K₂Se₂P₂TeS (space group P1, #1) was studied in PBEsol, where its harmonic mean of the directional hole effective masses equals 1.109 mₑ, its Hill-averaged shear modulus GH equals 4.18 GPa, its polycrystalline Young's modulus (Hill) equals 10.91 GPa, its frequency of the highest optical mode at Γ in the computed cell equals 555.4 cm-1, its Poisson's ratio (Hill) equals 0.306 and its polycrystalline longitudinal elastic wave velocity vl equals 2.250 km s⁻¹.